Computed values

compound & symmetry & system & functional & remark & result \\
\hline
enargite-type Cu3SbS4 & - & Bi on the Sb site, 1/4 substitution & DFT (LDA) & doubtful: it includes the strain energy of another functional's geometry & substitution energy -0.04 eV \\
rhombohedral Ca4RhAg3 intermetallic & R-3m & Pd on the Rh site, 1/4 substitution & SevenNet-0 (machine-learned potential) & - & substitution energy -0.71 eV \\
orthorhombic Sn3GeO8 & Immm & - & DFT (LDA) & - & calculated smallest direct gap 0.803 eV \\
rhombohedral CoCu4 intermetallic & R-3m & - & PET-OMat-S (machine-learned potential) & - & shear modulus (Hill average) 56.68 GPa; Young's modulus (Hill average) 151.2 GPa; elastic constant C11 254.9 GPa; elastic constant C12 117.4 GPa; elastic constant C13 89.58 GPa; elastic constant C33 261.1 GPa \\
tetragonal RuIr8 intermetallic & I4/mmm & (110) face, 11.5 Å thick layer & DFT-PBEsol & - & work function 5.61 eV \\
orthorhombic Ag2Cu4BiAsSe8 & Amm2 & - & DFT-r2SCAN & - & density 6.020 g/cm³; mean distance to the nearest neighbour 2.445 Å; lattice constant a 8.225 Å; lattice constant b 8.229 Å; lattice constant c 11.29 Å; mean distance from As to its 4 nearest neighbours 2.459 Å \\
tetragonal barium iridium germanide (BaIrGe) & P4/nmm & (100) face, 10.5 Å thick layer & DFT-r2SCAN & - & surface energy 0.79 J/m2 \\
half-Heusler TiPtGe & - & Ru on the Ti site, 1/8 substitution & r2SCAN+rVV10 & - & net spin moment of the cell 4 μB; largest spin moment on one atom 2.283 μB \\
tetragonal Sr4Ru2CoNiSi4 & I-42m & - & r2SCAN-L & - & density of states within about 0.4 eV of the Fermi level 0.577 states/eV per atom \\
tetragonal LaRhPF (100) & P4/nmm & 9.7 Å thick layer & DFT-r2SCAN & - & calculated band gap 0.00 eV \\
trigonal Zr2Pd4ZnAl intermetallic & P-3m1 & - & DFT (LDA) & doubtful: it includes the strain energy of another functional's geometry & formation energy -0.75 eV/atom \\
orthorhombic Ca2In8Ga intermetallic & Cmmm & Ge on the In site (site 3 of 3), 1/24 substitution & r2SCAN+D3(BJ)-ATM & - & substitution energy 0.47 eV \\
rutile SnO2 & P42/mnm & Mg substituting for Sn, 1 in 8 & MACE-MPA-0 (machine-learned potential) & - & substitution energy 1.30 eV \\
cubic CoNi3Mn4 intermetallic & Im-3m & - & DFT-r2SCAN & - & net magnetic moment 2.37 μB/atom \\
orthorhombic strontium yttrium copper sulfide (SrYCuS3) & Cmcm & Sc on the Y site, 1/6 substitution & DFT-HSE06 & doubtful: it includes the strain energy of another functional's geometry & substitution energy 0.56 eV \\
monoclinic Sr4O3F2 (110) & C2/m & 10.2 Å thick layer & DFT-PBEsol & - & calculated smallest direct gap 2.203 eV \\
cubic Hf3N4 & I-43d & Bi substituting for Hf, 1 in 12 & DFT-HSE06 & doubtful: it includes the strain energy of another functional's geometry & substitution energy 8.84 eV \\
monoclinic platinum germanide (Pt5Ge) & C2/m & (110) face, 13.4 Å thick layer & HSEsol & doubtful: it includes the strain energy of another functional's geometry & surface energy 1.83 J/m2 \\
orthorhombic TaW5Mo2 intermetallic & Pbam & neutral missing W atom (site 3 of 3), 32-atom simulation cell, with respect to the elemental phases & DFT-r2SCAN & doubtful & formation energy 3.87 eV \\
rhombohedral NbMo6 intermetallic & R-3 & (10-10) face, 3.4 Å thick layer & DFT-r2SCAN & - & density of states within about 0.2 eV of the Fermi level 1.221 states/eV per atom \\
In4PAs2Sb & I-42m & - & MS-B86bl & doubtful: it includes the strain energy of another functional's geometry & formation energy -0.18 eV/atom \\
orthorhombic Sc6IrAg5 intermetallic & Cmmm & - & DFT-PBEsol & - & volume 18.8 Å³/atom \\
Zr3NbN3 & Cmcm & (001) surface, 11.5 Å film & r2SCAN+SOC & doubtful: it includes the strain energy of another functional's geometry & surface energy 1.69 J/m2 \\
hexagonal yttrium palladium zinc germanide (Y3PdZn3Ge2) & P-62m & (10-10) face, 11.8 Å thick layer & r2SCAN+D3(BJ) & - & work function 3.01 eV \\